Calculated properties

Task: estimate the ωB97M-V/SMD//B3LYP-D4 result for the aqueous cleavage of the Ge-O bond of Ge(GeH3)(OH)2-OGeH3 (a cluster model of germanium's native oxide) by F⁻ (with 3 extra explicit water molecules and 1 M etchant, via an associative route) (remark: this method missed its lab check).
Answer: gas-phase electronic term ΔE‡_gas of the Gibbs energy of activation at 25 °C -97.0 kJ/mol, implicit-solvent correction to the activation free energy at 25 °C 93.8 kJ/mol, ZPE correction to the activation free energy at 25 °C 13.3 kJ/mol, thermal enthalpy term in the activation free energy at 25 °C -6.9 kJ/mol and contribution of the entropy of activation to ΔG‡ at 25 °C (−TΔS‡) 73.6 kJ/mol

Q: What does ωB97M-V/SMD//B3LYP-D4 give for the attack of OH⁻, accompanied by N(CH3)4⁺, that cleaves the Si–N bond of Si(CH3)2(NH2)-NHSiH3 (a molecular model of SiCN) in water (3 more waters included explicitly, 1 mol dm⁻³ etchant with its components already associated, proceeds associatively) (remark: this method missed its lab check; ωB97M-V's Si-N barriers are far below those from measured etch rates)?
A: The gas-phase electronic term ΔE‡_gas of the Gibbs energy of activation at 25 °C is -36.5 kJ/mol, the implicit-solvent correction to the activation free energy at 25 °C is 45.3 kJ/mol, the ZPE correction to the activation free energy at 25 °C is 9.7 kJ/mol, the thermal enthalpy term in the activation free energy at 25 °C is -4.7 kJ/mol and the contribution of the entropy of activation to ΔG‡ at 25 °C (−TΔS‡) is 65.7 kJ/mol.